DFT results

compound & space group & theory & photon energy at which the direct absorption coefficient reaches 1 μm⁻¹ [eV] & theoretical absorption threshold measured from the band-gap energy [eV] & photon energy at which the direct absorption coefficient reaches 10 μm⁻¹ [eV] & direct-transition absorption coefficient α(589 nm) [per μm] & η$_{max}$ of an ideal 0.5 μm thick solar cell (direct transitions only) [%] \\
\hline
Co(C2H8N2)(C2O4) & P-1 & r2SCAN+rVV10 shifted to the HSE06 gap & 4.06 & 0.33 & 4.30 & 0.00 & 0.0 \\